Q: What does ωB97M-V/SMD//B3LYP-D4 give for the first intermediate in the aqueous cleavage of the Si-O bond of Si(OSiH3)2F-OSiH3 (a cluster model of SiO2) by water (helped by H2SO4) (3 further explicit waters, etchant at 1 mol/L, its parts already together, associative path; at this point: adduct)?
A: The Wiberg bond order between the central Si and the leaving O is 0.71, the partial charge on the central Si from IAO population analysis is 1.91 e and the charge of the departing O atom in the intrinsic atomic orbital basis is -1.01 e.

Q: What does HSE06 + one-dimensional multiphonon theory give for Ga-site Cr (CrGa) in InGaZnO4 (space group #10) (ordered cation arrangement, net magnetization 2 μB (q = +1), 3 μB (q = 0)) (remark: such values missed their lab check badly, and real capture can be far faster)?
A: The hole capture cross-section σ_p at room temperature via direct multiphonon emission, defect charge q = 0 before capture is 1.8e-16 cm², the hole capture cross-section σ_p at 150 K via direct multiphonon emission, defect charge q = 0 before capture is 1.1e-16 cm², the hole capture cross-section σ_p at 450 K via direct multiphonon emission, defect charge q = 0 before capture is 2.8e-16 cm², the C_p (300 K, direct multiphonon capture, defect charge q = 0 before capture) is 1.5e-09 cm³/s and the thermal activation energy of σ_p near 300 K, hole capture by the defect in charge state 0 is 0.03 eV.

Task: estimate the r2SCAN+rVV10//rev-vdW-DF2 result for CH3CHC(O)CCHC_ads on molybdenum (110) (remark: the same calculation in rev-vdW-DF2 missed its lab check).
Answer: formation energy relative to CH4(g), H2O(g) and H2(g) 4.97 eV

Q: What does transition-state theory on r2SCAN+rVV10 give for octylphosphonic acid adsorbed on clean W(110) (1.48 nm² of surface per supercell) (remark: crowded by its periodic images)?
A: The Arrhenius E_des for intact molecular desorption at 250 °C is 2.49 eV, the log10 of the frequency factor for molecular desorption in s⁻¹ at 250 °C is 20.9, the log10 k_des (k_des in s⁻¹) for desorption of the intact molecule at 150 °C is -8.7, the log10 k_des (k_des in s⁻¹) for desorption of the intact molecule at 250 °C is -3.0, the log10 k_des (k_des in s⁻¹) for desorption of the intact molecule at 350 °C is 0.8 and the log10 k_des (k_des in s⁻¹) for desorption of the intact molecule at 450 °C is 3.6.